- LaAgC in C2/m: r2SCAN colour parameter L* 74, color coordinate a* -2, b* 11, CIELAB chroma C* 11
- cubic ZnRuSc2 in Fm-3m: r2SCAN colour parameter L* 75, color coordinate a* -7, b* 1, CIELAB chroma C* 7
- tetragonal Be2Nb3 in P4/mbm: r2SCAN colour parameter L* 77, color coordinate a* 0.00, b* 2, CIELAB chroma C* 2
- tetragonal InTiHf2C in P4/mmm: r2SCAN colour parameter L* 74, color coordinate a* -1, b* -6, CIELAB chroma C* 6